IrCl(CO)<sub>3</sub>(ads) on (Al,Ir)-terminated IrAl(110) with preadsorbed Al (3.9 nm⁻²) (A = 1.02 nm²) was studied in RPBE//rev-vdW-DF2 (remark: the same calculation in rev-vdW-DF2 missed its lab check on clean surfaces; an adsorbed state may be short-lived; it may split as it lands; the clean surface was searched harder than the layer), where its change in adsorption energy relative to the clean surface (positive = weaker binding) equals -0.69 eV.

Within DFT-PBEsol, V_Mo-V_Si divacancy in MoSi<sub>2</sub> (I4/mmm) (remark: the same calculation in r2SCAN missed its lab check on diffusion in compounds; may not be converged with the cell's size) is found to have an effective energy of formation of the defect at 300 °C, stoichiometric crystal of 4.16 eV.

The fluorine interstitial complexed with a niobium-for-hafnium substitution in monoclinic HfO<sub>2</sub> (lowest-energy configuration for each charge state) was studied in DD-r²SCAN (remark: not checked against measurements), where its relaxation volume at charge +1, Fermi level at the top of the valence band equals -3.9 Å³ and its Ω<sub>rel</sub> for q = +1 with E<sub>F</sub> at the conduction-band minimum equals -2.7 Å³.

An O atom (bonded to 4 In; 2.91 Å from the defect) at an O vacancy holding one H (charge -1; as H on metal; the missing O was bonded to 4 In; nearest metals In at 2.0 Å, In at 2.4 Å, Zn at 2.6 Å, In at 2.8 Å and In at 2.8 Å) in a-In–Ga–Zn–O with cation ratio In:Ga:Zn = 10:1:1 was studied in LAK on r²SCAN geometries (remark: such values missed their lab check; a learned potential made the glass; it may ionize in a larger cell; metals trap two of the electrons, and in HSE06 such forms are almost never as stable as charge +1; includes a lasting rearrangement of the glass), where its ¹⁷O quadrupole coupling C_Q (eQV_zz/h) equals 2.11 MHz.

Within HSE06 ΔSCF on r²SCAN geometries, a Ga atom (with a share of the trapped electrons; neighbours O at 1.87, 1.88 and 1.97 Å; nearest metal In at 2.67 Å; 1.79 Å from the defect) at an O vacancy holding one H (charge -1; as H on metal; the missing O was bonded to 1 In and 2 Ga; nearest metals In at 1.8 Å, Ga at 1.8 Å, Ga at 2.4 Å, Zn at 2.8 Å and In at 2.9 Å) in a-In–Ga–Zn–O with cation ratio In:Ga:Zn = 2:3:1 (remark: not checked against measurements; a learned potential made the glass; metals trap two of the electrons, and in HSE06 such forms are almost never as stable as charge +1; without the cell's charged background, about 0.2 eV higher per unit of positive charge) is found to have a Ga 2p chemical shift in binding energy, referenced to the average of all Ga sites in the defect-free film of -0.21 eV.

Mg on C's site next to S on C's site in C (Fd-3m) (charge -1, spin 1/2, about Cs symmetry, nucleus: Mg with 9 C at 1.80 to 2.34 Å and 1 S at 2.12 Å, part of the defect, 2.12 Å from the atom with the most spin) was studied in r²SCAN on HSE06 geometries (remark: this charge is never the stable one; probably depends on the cell's size; the isotropic part lacks core polarization), where its ²⁵Mg Fermi contact term a<sub>iso</sub> equals 0.30 MHz and its ²⁵Mg axial hyperfine parameter b (A∥ = a + 2b) equals -0.10 MHz.

Within r²SCAN+rVV10, the band of the antisymmetric Al-F stretch of F bonded to two Al (one mode per cell) on amorphous Al<sub>2</sub>O<sub>3</sub> with a surface fluorine concentration of 7.2 at./nm² (simulation cell of 1.1 nm²) (remark: not checked against measurements; one small patch, and a learned potential made the glass; less sure, as it couples to atoms that were held) is found to have an out-of-plane IR intensity per cell of 0.9 km/mol.

Within transition-state theory on r²SCAN+rVV10, Ta/W(110) (single adatom, 1.5% biaxial compression) (remark: not checked against measurements) is found to have a surface-diffusion hop rate per path, lowest-barrier direction, 25 °C of 0.83 s⁻¹, a surface-diffusion hop rate per path, lowest-barrier direction, 100 °C of 240 s⁻¹, a surface-diffusion hop rate per path, lowest-barrier direction, 250 °C of 150000 s⁻¹ and a surface-diffusion hop rate per path, lowest-barrier direction, 400 °C of 5.4e+06 s⁻¹.

Interstitial oxygen complexed with a sulfur-for-oxygen substitution in low quartz (SiO<sub>2</sub>) (charge -1, spin 1/2, about C1 symmetry, nucleus: O with 2 Si at 1.61 to 1.62 Å, 2.8 Å from the atom with the most spin) was studied in DFT-HSE06 (remark: this charge is never the stable one), where its ¹⁷O A-tensor eigenvalue of smallest magnitude equals -3.29 MHz, its intermediate-magnitude principal value of the ¹⁷O hyperfine tensor equals -3.38 MHz, its ¹⁷O A-tensor eigenvalue of largest magnitude equals -10.9 MHz and its core contribution to the ¹⁷O Fermi contact term equals 1.71 MHz.

La on In's site in InAl3As4 (P-43m) (an ordered alloy, with the pure elements as reservoirs) was studied in rev-vdW-DF2 with HSE06 band edges (remark: not checked against measurements), where its formation energy for E<sub>F</sub> in the middle of the band gap equals -0.06 eV and its q minimizing the formation energy E<sub>f</sub>(q) at E<sub>F</sub> = E<sub>g</sub>/2 above the VBM equals 0.00 e.

Within rev-vdW-DF2//r²SCAN+rVV10, GaMe3 adsorbed on GaN(10-10), with one NH2 on each top Ga and one H on each top N (molecular adsorption, coverage 1.01 nm⁻²) (remark: not checked against measurements) is found to have an E<sub>ads</sub> (negative for stable adsorption) of -0.92 eV.

Within r²SCAN ΔSCF on r²SCAN+rVV10 geometries, a surface Ti atom (bonded to 5 O, and to N of the adsorbate; 1.6 Å below the adsorbate-free surface's top heavy atom) beside intact adsorbed aniline on OH-terminated anatase TiO<sub>2</sub>(001) (4.7 terminal OH nm⁻²) (0.78 nm⁻² coverage) (remark: the real surface's full reconstruction is left out; its calibration, in a metal, may not carry over; less sure, as electrons probably drifted into a level that the hole pulls down; less sure for a transition metal in a compound) is found to have an E<sub>B</sub>(Ti 2p3/2) (adsorbate-free surface E<sub>vac</sub> = 0, calibrated to one experimental line) of 463.25 eV.

Randomly distributed Ge_Al substitutional defects in Al (Fm-3m) (12.0 defects per 100 lattice sites) was studied in DFT-PBEsol, where its rms displacement u<sub>rms</sub> of atoms from their lattice sites equals 0.04 Å and its maximum principal strain of any cell against the equal-volume ideal crystal, uncertainty up to 2 percentage points equals 1.5 %.

the tetragonal (P42/nmc) phase of ZrO<sub>2</sub> doped with Gd on 12.5% of cation sites, with 3.12% of the O sites vacant for charge compensation (lattice-matched to the polar phase's (001) plane under +2% biaxial strain, own minimum-energy orientation, cation disorder from a single Zr<sub>28</sub>Gd<sub>4</sub>O<sub>62</sub> SQS) was studied in r²SCAN+rVV10 (remark: the tetragonal cell is distorted, and is tetragonal only on average), where its volume per cation site equals 35.86 Å³ and its in-plane film stress, averaged over the two in-plane directions (tensile > 0) equals 4.9 GPa.

Within LC-ωPBE-D3(BJ)/SMD//B3LYP-D4, H<sub>3</sub>O⁺-assisted hydrolytic Si–C bond rupture in aqueous medium (Si(OH)<sub>3</sub>-CH<sub>2</sub>Si(OH)<sub>3</sub> cluster for SiC or SiCO) (3 extra explicit H2O, [etchant] = 1 M, direct, adduct-free alternative to the lowest pathway found) (remark: this method missed its lab check; probably too high, as the hydronium must stay beside the bond) is found to have a maximum Gibbs energy rise from the reactants or any minimum to a later transition state at 25 °C of 166.3 kJ/mol.

Within r²SCAN on HSE06 geometries, a scandium-for-zirconium substitution complexed with a chlorine-for-oxygen substitution in monoclinic ZrO<sub>2</sub> (P2<sub>1</sub>/c) (charge +1, spin 1/2, on the O site with 3 Zr at a mean 2.09 Å, about C1 symmetry, nucleus: Cl with 3 O at 2.40 to 2.73 Å, 1 Sc at 2.41 Å and 3 Zr at 2.54 to 3.09 Å, part of the defect, 2.4 Å from the atom with the most spin) (remark: this charge is never the stable one) is found to have a net spin within the atom's Voronoi cell of 0.130 electrons.

Within one-shot HSE06 on r²SCAN+rVV10 orbitals and geometries, a free-standing (100) film of 6 cation layers cut from polar orthorhombic (Pca21) ZrO2 (polar axis c, 1×2 cell, bare, doped with 1 Hf for Zr per 51 Å² cell, dopants in the second cation layer) (remark: not checked against measurements; the doped film is only metastable) is found to have a solution energy (taking up monoclinic HfO2 and giving off monoclinic ZrO2) of 0.035 eV per Hf.

the protonolysis reaction AlF<sub>3</sub> + CH<sub>3</sub>C(O)OH → Al(CH<sub>3</sub>C(O)O)F<sub>2</sub> + HF in the gas phase was studied in ωB97M-V//ωB97X-D3(BJ), where its ΔH<sub>rxn</sub> at 298 K equals -51.1 kJ/mol, its Gibbs free energy change for the reaction at 100 °C and 1 bar equals -40.3 kJ/mol, its Gibbs free energy change for the reaction at 200 °C and 1 bar equals -37.4 kJ/mol, its Gibbs free energy change for the reaction at 300 °C and 1 bar equals -34.6 kJ/mol and its Gibbs free energy change for the reaction at 400 °C and 1 bar equals -31.9 kJ/mol.

Within r²SCAN+rVV10, one Cs atom on free-standing single-layer 1H-MoS<sub>2</sub> with 3 vacant S columns around one ring (initial adsorption site, periodic layer of 75 atoms per supercell) is found to have an E<sub>HOMO</sub> vs. vacuum level on the side with the atom of -4.82 eV and a LUMO energy relative to the vacuum level on the atom's side of -4.28 eV.

an isolated Ru adatom at a close-packed step edge of Ag(100) was studied in RPBE (remark: the same calculation in r2SCAN+rVV10 missed its lab check on metal adatoms; the adatom is metastable, as it's lower once it enters or rearranges the surface), where its E<sub>ads</sub>(step foot) relative to the gas-phase atom (negative = exothermic) equals -2.669 eV.

Ga on B's site in ZrB2 (P6/mmm) was studied in DFT-r2SCAN (remark: not checked against measurements; may not be converged with the cell's size), where its solution energy of Ga relative to bulk Ga and bulk B equals 2.80 eV.

An In atom (neighbours O at 2.07, 2.16, 2.18, 2.20, 2.27 and 2.45 Å; nearest metal In at 3.12 Å) in amorphous InZnO_x (In/Zn = 2/1) (quenched sample no. 3, free of defects) was studied in DFT-r2SCAN (remark: not checked against measurements; a learned potential made the glass), where its initial-state In 1s core-level binding energy shift relative to the In average in the defect-free film equals -0.30 eV.

Within DD-PBE0 on HSE06 geometries, the oxygen interstitial complexed with a gallium-for-silicon substitution in 4H-SiC (4H polytype, charge 0, spin 1/2, on the quasi-cubic site of Si, about Cs symmetry, nucleus: Si with 1 O at 1.65 Å and 3 C at 1.84 to 1.85 Å, 2.63 Å from the atom with the most spin) (remark: the isotropic part lacks core polarization) is found to have a Si-29 contact hyperfine constant of -58.2 MHz and an A<sub>dip</sub>(²⁹Si) (A∥ = A<sub>iso</sub> + 2A_dip) of -4.09 MHz.

Within rev-vdW-DF2//r²SCAN+rVV10, the etch step *RuCl3 + *Cl → RuCl4(g) (the Ru is an adatom, and takes Cl from the terrace) on RuAl(110), terrace coverage 4.0 Cl/nm² (cell area 1.00 nm²) (remark: not checked against measurements; its electronic state is in doubt; r2SCAN+rVV10's magnetism here may be an artefact) is found to have an activation energy E<sub>a</sub> of 0.02 eV and a backward barrier from the adsorbed product state of 0.52 eV.

the aqueous [NiF<sub>4</sub>(H<sub>2</sub>O)<sub>2</sub>]⁻ ion (doublet state, octahedral geometry) was studied in B3LYP-D4/C-PCM with no outer waters, where its bond length r(O-H) at the H bearing the most positive charge equals 0.972 Å, its zero-point energy (ZPE) equals 149.0 kJ/mol and its co-ordination number of the nickel centre equals 6.

a wurtzite-phase Al<sub>0.67</sub>Sc<sub>0.33</sub>N (0001) layer between two grounded Ru (0001) contacts (10 cation planes thick, ordered alloy with zigzag chains of the rarer cation, hcp Ru strained to fit the film, abrupt single-domain model, at the interface that the polarization points toward) was studied in r²SCAN+rVV10 (remark: not checked against measurements), where its surface density of contacts between the film's Al and the electrode's Ru equals 15.7 per nm², its closest Al(film)···Ru(electrode) contact equals 2.60 Å, its average length of interfacial contacts between Al atoms of the film and Ru atoms of the electrode equals 2.86 Å, its surface density of contacts between the film's Sc and the electrode's Ru equals 14.5 per nm², its closest Sc(film)···Ru(electrode) contact equals 2.77 Å and its average length of interfacial contacts between Sc atoms of the film and Ru atoms of the electrode equals 3.24 Å.

Within DFT-PBEsol, randomly distributed Sn_Ir substitutional defects in Ir (Fm-3m) (12.0 defects per 100 lattice sites) is found to have a DOS at E<sub>F</sub> of 0.89 states/(eV atom).

Within PBEsol on HSE06 geometries, the aluminum vacancy complexed with a sulfur-for-nitrogen substitution in AlN (charge 0, spin 1, about Cs symmetry, nucleus: N with 3 Al at 1.88 to 1.89 Å, with the most spin, mean of 2 alike) is found to have an a<sub>iso</sub>(¹⁴N) of 10.8 MHz, a ¹⁴N anisotropic hyperfine constant b (A∥ = a + 2b) of 15.5 MHz, a quadrupolar coupling constant C<sub>Q</sub> for nitrogen-14 of 4.43 MHz and a net spin within the atom's Voronoi cell of 0.689 electrons.

The etch reaction CdF2(s) + 2 HI(g) → CdI2(g) + 2 HF(g) of CdF<sub>2</sub> bulk phase (Fm-3m) was studied in r²SCAN+rVV10, where its energy of the overall reaction per atom removed equals 0.80 eV.

Within rev-vdW-DF2//r²SCAN+rVV10, the reaction Al(CH3)2* → AlCH3* + CH3* (decomposition of an adsorbed fragment; the group's CH3 moves to a surface Al atom that is bonded to its site, and its Al atom bonds to a surface As atom that is two bonds from its site) at two bonded surface atoms (Al-CH3 and As-Al(CH3)2) on otherwise bare AlAs(110) (surface supercell of 1.36 nm²) (remark: r2SCAN+rVV10 missed its lab check on barriers; the surface rearranged as it relaxed) is found to have an E<sub>a</sub>, largest rise from a local minimum to a saddle point of 0.38 eV and a barrier for the reverse reaction of 0.35 eV.

A titanium-for-silicon substitution complexed with antisite silicon on the nitrogen sublattice in β-Si<sub>3</sub>N<sub>4</sub> (charge +2, spin 3/2, on the N site with 3 Si at a mean 1.74 Å, about Cs symmetry, nucleus: Si with 3 N at 1.73 to 1.76 Å, 2.56 Å from the atom with the most spin, mean of 2 alike) was studied in DD-PBE0 on HSE06 geometries (remark: the ground state is unsure; the isotropic part lacks core polarization), where its Si-29 contact hyperfine constant equals -60.5 MHz and its A<sub>dip</sub>(²⁹Si) (A∥ = A<sub>iso</sub> + 2A_dip) equals -6.09 MHz.

The band of the skeletal bend at CH bonded to two C and two Mo (the lower in wavenumber of 2 such; 2 modes per cell) at the reacting site before the step C5H5* → C5H4* + H* (earlier: Cp is adsorbed alone) on uncovered (110) face of molybdenum (simulation cell of 1.1 nm²) was studied in rev-vdW-DF2 (remark: not checked against measurements), where its out-of-plane IR intensity per cell equals 0.0 km/mol.